Simulation summary

Q: What does rigid-ion Morse (force field) give for GdScO3(001) surface in Pnma, orthorhombic (5.4 Å slab)?
A: The surface energy is 1.41 J/m².